[r²SCAN] WMo5Ir4Pt2 (Pmm2), neutral Mo vacancy (site 3 of 5), 48-atom cell: DOS near E_F (about ±0.4 eV) = 0.681 states/eV per atom
[PET-OMat-S (machine-learned potential)] Ge11C (C2), point defect Ga_Ge (site 6 of 6), substituted fraction x = 1/22: substitution energy = -0.23 eV
[PBEsol+DMFT] D03 triiron silicide, point defect Al_Fe (next to 8 Fe), substituted fraction x = 1/24: maximum long-time d-shell magnetic moment in the paramagnetic phase = 2.369 μB, instantaneous d-shell moment (maximum over sites) = 2.627 μB
[r²SCAN] intermetallic NiCu2Al4 (I4/mmm), neutral point defect V_Cu, 28 atoms/cell: mean outward relaxation of the nearest neighbours around the defect = -0.042 Å, displacement d_max of the most displaced host atom = 0.052 Å
[HSE12s] intermetallic Ta2W3, thin (001)-oriented layer, approx. thickness: 8 Å, orientation: {100} (parent cubic basis), substitution: Mo for outermost W: work function φ = 3.70 eV
[r2SCAN+SOC] zirconium palladium germanide ZrPd3Ge2 (Pmc21), point defect Bi_Ge (next to 8 Pd and 1 Zr), substituted fraction x = 1/8: DOS near E_F (about ±0.4 eV) = 0.530 states/eV per atom
[HSE12s] VPtSSe3 (Cm), two-dimensional (2D) nanosheet, 1L: net magnetic moment μ = 0.17 μB/atom
[r²SCAN] VPt14Zn (P4/mmm): cell length a = 5.507 Å, unit-cell edge length c = 7.907 Å
[GGA-PBEsol] thallium potassium sulfide TlKS (Pnma): calculated E_gap = 1.22 eV
[HSEsol] BaAs2P (001) surface (C2/m), thickness t = 4.5 Å: ionization potential (IP) = 2.65 eV
[HSE] intermetallic La2PtAl (11-20) surface (R3m), thickness t = 9.1 Å (remark: doubtful: it includes the strain energy of another functional's geometry): surface energy σ = 1.08 J m⁻²
[r²SCAN] Ta5In (C2/m), Zr substituting for Ta (site 1 of 3), 1 in 20: cell length a = 4.744 Å, lattice constant b = 13.83 Å, unit-cell edge length c = 3.415 Å, ⟨d⟩ from the doped site to its 8 NNs = 2.917 Å, ΔV/V (per-atom volumes) = 1.128 %
[HSE06+BSE] tetragonal LaVO4 (I41/amd) (remark: doubtful): E_b (lowest direct exciton) = 1.051 eV, lowest optically allowed excitonic transition energy = 4.086 eV, index of refraction at 589 nm (excitons included) = 2.103
[r²SCAN] Sr2Pd4PSb3 (P-4m2), As substituting for P, 1 in 4: substitution energy = -0.32 eV
[GGA-PBEsol] ZnGa2SiAs4 (I-42m): V/N = 22.0 Å3/atom
[r²SCAN] CaAl2Se2Te2 (Cccm): V/N = 29.2 Å3/atom